Computed values

Compound & Case & Method & Remark & Result \\
\hline
the aqueous cleavage of the Si-O bond of Si(OH)3-OH by F⁻ & 4 further explicit waters, etchant at 1 mol/L, associative path & DLPNO-CCSD(T)/CBS//B3LYP-D4 plus ωB97M-V/SMD solvation & this method missed its lab check; the change with temperature is unreliable & decadic logarithm of the Eyring–Polanyi rate per bond in s⁻¹ at 80 °C with etchant at 1 mol dm⁻³ 0.1 \\
the aqueous oxidation of the Ge-Ge bond of GeH3-GeH3 (a cluster model of germanium) by peracetic acid with HF & 3 further explicit waters, etchant at 1 mol/L, its parts already together, one-step oxidation & PBE0-D3(BJ)/SMD//B3LYP-D4 & this method missed its lab check; the change with temperature is unreliable; B3LYP-D4 and ωB97M-V disagree, so the saddle may be misplaced; ωB97M-V's barriers for Ge and SiGe are far above those from measured etch rates & log₁₀(k$_{TST}$/s⁻¹) per bond (80 °C, [preassociated etchant] = 1 M) -8.4 \\
Si–Si bond cleavage in the silicon cluster model Si(OH)$_3$-Si(OH)$_3$ by OH⁻ in aqueous solution & 3 additional explicit water molecules, 1 M etchant, associative mechanism & LC-ωPBE-D3(BJ)/SMD//B3LYP-D4 & this method missed its lab check; the change with temperature is unreliable; B3LYP-D4 and ωB97M-V disagree, so the saddle may be misplaced & decadic logarithm of the Eyring–Polanyi rate per bond in s⁻¹ at 80 °C with etchant at 1 mol dm⁻³ 3.1 \\
Sc–N bond scission in ScCl$_2$(H$_2$O)-NHSc(OH)$_2$(H$_2$O), a molecular model of ScN, via acidic hydrolysis with H$_3$O⁺ in water & hydrolysis reaction, 3 additional explicit waters, etchant concentration 1 mol/L & r2SCAN-D4/SMD//B3LYP-D4 & this method missed its lab check; the change with temperature is unreliable; the metal has fewer neighbors than in many solids, so may react far more easily than its film; the metal may hold too few waters; ωB97M-V's barriers on metals are below measured ones; forms with a further bridge, which can be much lower, were left out & decadic logarithm of the Eyring–Polanyi rate per bond in s⁻¹ at 80 °C with etchant at 1 mol dm⁻³ 4.3; decadic logarithm of the Eyring–Polanyi rate per bond in s⁻¹ at 160 °C with etchant at 1 mol dm⁻³ 5.7 \\
NH$_4$⁺-assisted cleavage by F⁻ of the Si–Ge bond in a Si(GeH$_3$)$_3$-GeH$_3$ cluster representing SiGe in water & associative reaction path, 1 M etchant as a preformed complex, 3 added explicit waters & LC-ωPBE-D3(BJ)/SMD//B3LYP-D4 & this method missed its lab check; the change with temperature is unreliable; ωB97M-V's barriers for Ge and SiGe are far above those from measured etch rates & log₁₀(k$_{TST}$/s⁻¹) per bond (80 °C, [preassociated etchant] = 1 M) -9.1 \\
reaction in which HF, acting with the H$_3$O⁺ cation, splits the Ga–O bond of Ga(OH)$_2$(H$_2$O)–OSi(OH)$_3$ (a cluster model of gallium silicate) in water & 3 additional explicit water molecules, 1 M preassociated etchant, incoming ligand binds to the metal first & ωB97M-V/C-PCM//B3LYP-D4 & this method missed its lab check; the change with temperature is unreliable; the metal has fewer neighbors than in many solids, so may react far more easily than its film; the metal may hold too few waters; ωB97M-V's barriers on metals are below measured ones; forms with a further bridge, which can be much lower, were left out & log₁₀(k$_{TST}$/s⁻¹) per bond (80 °C, [preassociated etchant] = 1 M) 3.6 \\
scission of the Ge–O linkage in Ge(GeH$_3$)$_2$(OH)–OGeH$_3$ (cluster representing the native oxide on Ge) by HCl in water & associative reaction path, 1 M etchant as a preformed complex, 3 added explicit waters & PBE0-D3(BJ)/SMD//B3LYP-D4 & this method missed its lab check; the change with temperature is unreliable & log₁₀(k$_{TST}$/s⁻¹) per bond (80 °C, [preassociated etchant] = 1 M) 8.4 \\
Si–H oxidation reaction of Si(OH)$_3$-H with the ClO⁻ ion in aqueous solution & explicit solvation by 3 extra waters, 1 molar etchant, oxidation in more than one elementary step & DLPNO-CCSD(T)/CBS//B3LYP-D4 plus ωB97M-V/SMD solvation & this method missed its lab check; the change with temperature is unreliable; only the oxidant's O transfer was searched, and its Cl transfer may be much faster & decadic logarithm of the Eyring–Polanyi rate per bond in s⁻¹ at 80 °C with etchant at 1 mol dm⁻³ 0.8 \\
aqueous scission of the Si-Si bond in Si(OH)-Si by OH⁻ together with N(CH$_3$)$_4$⁺ at the corner of a 10-atom silicon cage terminated with H, a cluster model of Si (111) & 1 M pre-complexed etchant, +3 explicit H2O, direct reaction, no adduct formed & PBE0-D3(BJ)/SMD//B3LYP-D4 & this method missed its lab check; the change with temperature is unreliable; a lower path may exist & log₁₀(k$_{TST}$/s⁻¹) per bond (80 °C, [preassociated etchant] = 1 M) 2.0 \\
the aqueous cleavage of the Si-H bond of SiH(OH)2-H by OH⁻ & 3 further explicit waters, etchant at 1 mol/L, associative path & ωB97M-V/C-PCM//B3LYP-D4 & this method missed its lab check; the change with temperature is unreliable & decadic logarithm of the Eyring–Polanyi rate per bond in s⁻¹ at 80 °C with etchant at 1 mol dm⁻³ 6.4 \\
the aqueous oxidation of the Ge-Si bond of GeH(SiH3)2-SiH3 (a cluster model of SiGe) by H2O2 with F⁻ & 3 further explicit waters, etchant at 1 mol/L, its parts already together, multistep oxidation & LC-ωPBE-D3(BJ)/SMD//B3LYP-D4 & this method missed its lab check; the change with temperature is unreliable; ωB97M-V's barriers for Ge and SiGe are far above those from measured etch rates & log₁₀(k$_{TST}$/s⁻¹) per bond (80 °C, [preassociated etchant] = 1 M) -8.2 \\
aqueous-phase reaction of H$_3$PO$_4$, aided by H$_3$O⁺, with the silicon nitride model compound Si(NHSiH$_3$)$_2$(NH$_2$)-NHSiH$_3$ to break the Si–N bond & associative reaction path, 1 M etchant as a preformed complex, 3 added explicit waters & ωB97M-V/C-PCM//B3LYP-D4 & this method missed its lab check; the change with temperature is unreliable; ωB97M-V's Si-N barriers are far below those from measured etch rates & log₁₀(k$_{TST}$/s⁻¹) per bond (80 °C, [preassociated etchant] = 1 M) 4.0; log₁₀(k$_{TST}$/s⁻¹) per bond (160 °C, [preassociated etchant] = 1 M) 5.2 \\
H$_3$PO$_4$-promoted aqueous-phase hydrolysis of the Si-Ge linkage in the SiH$_3$-GeH$_3$ cluster representing SiGe & explicit solvation by 3 extra waters, 1 molar etchant, direct channel, not via an adduct & PBE0-D3(BJ)/SMD//B3LYP-D4 & this method missed its lab check; the change with temperature is unreliable; ωB97M-V's barriers for Ge and SiGe are far above those from measured etch rates & decadic logarithm of the Eyring–Polanyi rate per bond in s⁻¹ at 80 °C with etchant at 1 mol dm⁻³ -5.9; decadic logarithm of the Eyring–Polanyi rate per bond in s⁻¹ at 160 °C with etchant at 1 mol dm⁻³ -4.1 \\
reaction of the HF$_2$⁻ anion with WO$_2$(OH)–OWO$_2$OH (model compound for WO$_3$) that cleaves the W–O linkage in water & 2 extra explicit H2O, [etchant] = 1 M, incoming ligand coordinates to the metal first & r2SCAN-D4/SMD//B3LYP-D4 & this method missed its lab check; the change with temperature is unreliable; rough, as its top isn't a saddle; the metal has fewer neighbors than in many solids, so may react far more easily than its film; the metal may hold too few waters; ωB97M-V's barriers on metals are below measured ones; forms with a further bridge, which can be much lower, were left out & decadic logarithm of the Eyring–Polanyi rate per bond in s⁻¹ at 80 °C with etchant at 1 mol dm⁻³ 7.1 \\
aqueous reaction of HF with Si(OH)$_3$–NHSiH$_3$ (a molecular model of silicon nitride) to cleave the Si–N linkage & no further explicit waters, etchant at 1 mol/L, associative path & DLPNO-CCSD(T)/CBS//B3LYP-D4 plus ωB97M-V/SMD solvation & this method missed its lab check; the change with temperature is unreliable; ωB97M-V's Si-N barriers are far below those from measured etch rates & decadic logarithm of the Eyring–Polanyi rate per bond in s⁻¹ at 80 °C with etchant at 1 mol dm⁻³ 3.0 \\
the aqueous cleavage of the Si-H bond of SiH2(CH3)-H (a cluster model of hydrogen-rich SiC or SiCO) by HF2⁻ & 3 further explicit waters, etchant at 1 mol/L, associative path & r2SCAN-D4/SMD//B3LYP-D4 & this method missed its lab check; the change with temperature is unreliable & decadic logarithm of the Eyring–Polanyi rate per bond in s⁻¹ at 80 °C with etchant at 1 mol dm⁻³ -0.1 \\
the aqueous cleavage of the Ge-O bond of Ge(OH)3-OSiH3 (a cluster model of SiGe's oxide) by H3PO4 & 4 further explicit waters, etchant at 1 mol/L, associative path & PBE0-D3(BJ)/SMD//B3LYP-D4 & this method missed its lab check; the change with temperature is unreliable & decadic logarithm of the Eyring–Polanyi rate per bond in s⁻¹ at 80 °C with etchant at 1 mol dm⁻³ 4.4; decadic logarithm of the Eyring–Polanyi rate per bond in s⁻¹ at 160 °C with etchant at 1 mol dm⁻³ 3.9 \\
aqueous scission of the hafnium–oxygen bond in HfF$_3$-OHf(OH)$_3$ (a molecular model for HfO$_2$) by HF in the presence of H$_3$O⁺ & 3 additional explicit water molecules, 1 M preassociated etchant, incoming ligand binds to the metal first & PBE0-D3(BJ)/SMD//B3LYP-D4 & this method missed its lab check; the change with temperature is unreliable; the metal has fewer neighbors than in many solids, so may react far more easily than its film; the metal may hold too few waters; ωB97M-V's barriers on metals are below measured ones; forms with a further bridge, which can be much lower, were left out & log₁₀(k$_{TST}$/s⁻¹) per bond (80 °C, [preassociated etchant] = 1 M) 5.7 \\
the aqueous cleavage of the Si-C bond of SiF3-CH2CH2SiH3 (a cluster model of SiC or SiCO) by HF2⁻ & 3 further explicit waters, etchant at 1 mol/L, associative path & ωB97M-V/C-PCM//B3LYP-D4 & this method missed its lab check; the change with temperature is unreliable; B3LYP-D4 and ωB97M-V disagree, so the saddle may be misplaced & decadic logarithm of the Eyring–Polanyi rate per bond in s⁻¹ at 80 °C with etchant at 1 mol dm⁻³ -5.4 \\
aqueous oxidation of the Si-P bond of SiH2(OH)-PH2 (a cluster model of phosphorus-doped silicon) by H2O2 with F⁻ & stepwise oxidation by 1 molar preassociated etchant with 3 added explicit waters & PBE0-D3(BJ)/SMD//B3LYP-D4 & this method missed its lab check; the change with temperature is unreliable & log₁₀(k$_{TST}$/s⁻¹) per bond (80 °C, [preassociated etchant] = 1 M) 2.1 \\
the aqueous cleavage of the Si-As bond of SiH2(OH)-AsH2 (a cluster model of arsenic-doped silicon) by OH⁻ with N(CH3)4⁺ & 3 further explicit waters, etchant at 1 mol/L, its parts already together, associative path & PBE0-D3(BJ)/SMD//B3LYP-D4 & this method missed its lab check; the change with temperature is unreliable & log₁₀(k$_{TST}$/s⁻¹) per bond (80 °C, [preassociated etchant] = 1 M) 3.6 \\
aqueous cleavage of the Si-O bond of Si(CH3)(OH)2-OSiH3 (a cluster model of a low-k organosilicate) by water (helped by acetic acid) & 3 additional explicit water molecules, 1 M etchant, associative mechanism & PBE0-D3(BJ)/SMD//B3LYP-D4 & this method missed its lab check; the change with temperature is unreliable & decadic logarithm of the Eyring–Polanyi rate per bond in s⁻¹ at 80 °C with etchant at 1 mol dm⁻³ -1.8 \\